DFT results

At the DFT-PBEsol level, monoclinic YNb3O6 (Cm) shows a net magnetic moment μ of 0.0 Bohr magnetons per atom. At the r²SCAN+rVV10 level, hexagonal La5Bi3 (P6_3/mcm) shows a bulk modulus K of 55 GPa. According to DFT (r2SCAN), hexagonal Re3TcC2 (P-6m2) has a crystallographic density Dx of 16.40 g cm⁻³, an E_hull (compound itself excluded from the hull) of 69 meV atom⁻¹, a cohesion energy of 7.37 eV atom⁻¹ and a Fermi-level density of states of 0.43 per eV per atom. At the the study of doping limits (r²SCAN+rVV10, against HSE06's band edges) level, hexagonal In3TeSe2 (P6_3cm) shows a p-type dopability limit above the valence band edge of -0.50 eV. According to DFT (r2SCAN), ScMg2Ni (P4mm) has a bulk modulus K of 58 GPa. According to DFT (r2SCAN), monoclinic TiV2O7 (C2/m) has a cell volume per atom of 12 Å3/atom. According to DFT (r2SCAN), Mg6Hf13N19 (R-3) has a cell volume per atom of 11 Å3/atom. At the DFT (r2SCAN) level, the orthorhombic MnFeSi (112) surface (Pnma) shows an E_vac − EF of 4.5 eV. According to r²SCANh, monoclinic LaGaTe2 (P2_1/m) has a net magnetic moment μ of 0.0 Bohr magnetons per atom. When Hg2Ta2O7 (Fd-3m) is measured, the band gap is 1.8 eV (n-type electrode). At the hybrid DFT (HSE06) level, cubic Hg2Ta2O7 (Fd-3m) shows a computed band gap Eg of 2.1 eV. At the DFT (r2SCAN) level, the tetragonal LaRh2Si2 (001) surface (I4/mmm) (another cut) shows a specific surface energy of 1.4 J/m2. According to DFT (r2SCAN), tetragonal Ba2MgF6 (I4/mmm) has an enthalpy of formation of -4.1 eV atom⁻¹.